Simulation summary

At the HSE06 ΔSCF on r2SCAN+rVV10 geometries level, a C atom (in C12H33HfN4; bonded to 3 H and N; C-N 1.48 Å) of reacted Hf(NEtMe)4 (turned into C12H33HfN4 (with H from the slab, on O)) on amorphous SiO2 with 4.1 OH per nm² (coverage 0.69 per nm²) (remark: not checked against measurements; one small patch, and a learned potential made the glass; the surface is metastable, as it has a lower form; other products may be lower) shows a carbon 1s core-level shift (CLS) from the C site with 3 H and one N as nearest neighbours in an isolated Hf(NEtMe)4 molecule of -0.07 eV. According to r2SCAN, a single H atom trapped in an O vacancy in low-density amorphous InGaZnO4 (4.75 g cm⁻³) (charge +1, H coordinated by Ga at 1.71 Å and In at 2.06 Å, nearest-neighbour O of H at 2.65 Å) (remark: a learned potential made the glass; this method's wavenumbers just missed their lab check) has a frequency of the highest harmonic H mode of 1357 cm^-1 and a Bader charge on H of -0.48 e. At the PBEsol level, F solute at a symmetric Σ11 (113)/[1-10] tilt boundary in BCC Mo (1.01 solute atoms/nm²) (remark: the same calculation in r2SCAN missed its lab check) shows a segregation energy at the most favorable segregation site, referenced to the lowest-energy bulk Mo site (negative means segregation is favorable) of -2.60 eV. At the HSE06-D3//r2SCAN+rVV10 level, HCl adsorbate on a clean amorphous Al2O3 substrate (undissociated, 0.90 molecules/nm²) (remark: not checked against measurements; one small patch, and a learned potential made the glass; at best metastable, as a reacted form is lower in r2SCAN+rVV10) shows an energy of adsorption, negative when adsorption is favorable of -0.60 eV. At the RPBE//r2SCAN+rVV10 level, the reaction H* + H* → H2(g) (recombinative desorption; both atoms leave one Si atom) with both atoms from the first of two neighbouring top atoms that aren't dimerised (SiH-H and SiH-H) on H-covered Si(001)-2×1, strained by +3.0% in its plane (2.51 nm² cell) (remark: r2SCAN+rVV10 missed its lab check on barriers; includes a rearrangement after desorption; the saddle may be that of another motion) shows an overall reaction barrier, maximum energy rise from any state to a subsequent state, including product desorption of 1.90 eV. According to rev-vdW-DF2, an ordered monolayer of the thiol C6H6S (R-SH → RS* + ½ H2, R = phenyl) on pristine Ru(0001) (remark: this kind of calculation missed its lab check) has an optimal packing density among 3.17, 3.97 and 4.54 (lowest energy per molecule) of 3.17 molecules/nm². At the r2SCAN level, Al on Si's site at the Si core of the basal 30° Shockley partial in CSi [P63mc] (4H polytype, Burgers vector 1/3⟨1-100⟩, line along ⟨11-20⟩, glide plane (0001), core structure: glide set, with its core atoms paired along the line, one defect per 12.3 Å of line) (remark: this method missed its lab check in Si) shows a binding energy to the dislocation (positive = attractive) at a Fermi level 0.44 eV above the VBM of 1.42 eV and a binding energy to the dislocation (positive = attractive) at a Fermi level 2.44 eV above the VBM of 0.35 eV. According to ωB97X-D3(BJ), gaseous OsH (name: osmium monohydride) has a ZPE correction of 0.139 eV and a vibrational frequency (harmonic) of 2245 cm^-1.